First-principles data

We ran r2SCAN+rVV10 on the reaction N-H* + GeF4 → N-GeF3* + HF (first ligand exchange) on (0001)-oriented beta-Si3N4 with surface concentrations of 6.0 NH2/nm2 and 6.0 NH/nm2 (1.50 nm² cell) and found that its highest occupied level of the slab relative to the vacuum level before the reaction is -4.24 eV, its vacuum-referenced LUMO level of the slab prior to the reaction is -0.54 eV and its Δμz per cell at the TS relative to the surface before reaction (z along the outward normal) is -0.81 e Å. We ran r2SCAN with semicore states on an O atom (bonded to 2 In and 2 Ga at 1.86 to 2.37 Å) in amorphous In-Ga-Zn-O (In:Ga:Zn = 3:2:1) (defect-free, quenched sample 8) (remark: such values missed their lab check; a learned potential made the glass; the sign means little, as η is near 1) and found that its C_Q(¹⁷O) is -3.09 MHz.